Computed values

| Formula | Case | Method | Remark | Transition level above valence band of 4H-SiC (+1/0) [eV] |
|---|---|---|---|---|
| O vacancy in the near-interface region of SiO2 on polar-face 4H-SiC | 0.9 Å into the amorphous SiO2 from interface 1, the Si face, (0001), of 4H-SiC against SiO2 | hybrid DFT (HSE06) | one site in one model; one charge is only metastable; this method missed its lab check | -0.25 |